crystal & symmetry & system & method & remark & work function Φ [eV] \\
\hline
cubic HfN & Fm-3m & freestanding (111) thin film (t = 1.69 nm), 13-atomic-layer slab with two Hf-terminated surfaces & PBEsol on rescaled r²SCAN geometries & this method missed its lab check on elements' work functions & 4.56 \\